Calculated properties

crystal, symmetry, case, theory, remark, result, expt.
Li6Cu2In, "Immm, orthorhombic", -, SevenNet-l3i5 (machine-learned potential), without LO-TO splitting, maximum zone-center phonon frequency (no LO-TO splitting) 424 cm^-1, -
kyanite (Al2SiO5), -, -, DFT-HSE06, -, calculated direct band gap 7.838 eV, "band gap = 9.4 eV (kyanite, 300 K, normal-incidence specular reflectance)"
NiOF3, "C2/m, monoclinic", -, PBEsol+DMFT, "doubtful: the run may have ended in a false, metastable or unconverged electronic or spin state", largest screened d-shell local moment in the paramagnetic phase 1.882 μB; highest instantaneous on-site magnetic moment of the d electrons 1.912 μB, -
In2Al3As4Sb, "Imm2, orthorhombic", lattice parameters set to Ga2Al3As4Sb values, DFT-r2SCAN, -, "arithmetic mean of the Voigt and Reuss shear moduli 34.31 GPa; Young's modulus E in the Hill approximation 91.55 GPa; Poisson's ratio from the Hill-averaged bulk and shear moduli 0.334; longitudinal sound speed in the polycrystalline material 5.219 km s⁻¹; speed of sound (shear waves, polycrystal) 2.605 km s⁻¹", -
SiSn, "P6_3mc, hexagonal", -, DFT-PBEsol, -, cell volume per atom 27 Å3/atom, -
Al7P6Sb, Cm, -0.75% uniaxial strain along [010], PET-OMat-S (machine-learned potential), -, "strain-induced change in total energy 0.427 meV per atom; uniaxial stress (+ tensile, − compressive) -0.808 GPa", -
TaVMoGa4, "I-4m2, tetragonal", -, PET-OMAD-S (machine-learned potential), without LO-TO splitting, maximum zone-center phonon frequency (no LO-TO splitting) 313 cm^-1, -
YCuTe2, C2/m, -, PET-OMAD-S (machine-learned potential), -, cell volume per atom 27 Å3/atom, -